First-principles data

titanium tin sulfide TiSn₂S₆ in P3̄1m by LDA => enthalpy of formation -0.75 eV atom⁻¹
Mn₄NiPd₅Cu₂ intermetallic in I4/mmm by N12 (remark: doubtful: it includes the strain energy of another functional's geometry) => enthalpy of formation -0.07 eV atom⁻¹
NaAlPo₂ in I4/mcm by r²SCAN => enthalpy of formation -0.60 eV atom⁻¹
ordered FeIn₀.₁₂₅Ga₀.₁₂₅Al₀.₇₅ in Fmmm by PBEsol => enthalpy of formation -0.22 eV atom⁻¹
MgLiCuSiSTe₃ in P1 by HSE06 => enthalpy of formation -0.67 eV atom⁻¹
ordered CaGa₂Sn₀.₂₅Ge₀.₇₅ in I4/mmm by OFR2 (remark: doubtful: it includes the strain energy of another functional's geometry) => enthalpy of formation -0.27 eV atom⁻¹
Fe8N in I4/mmm by r²SCAN (remark: doubtful: it includes the strain energy of another functional's geometry) => enthalpy of formation -0.04 eV atom⁻¹; vs measured: Fe8N (phase not stated): formation enthalpy = -11.286 kJ/mol (298 K)
Ca2MoN3 in P-1 by r²SCAN => enthalpy of formation -1.10 eV atom⁻¹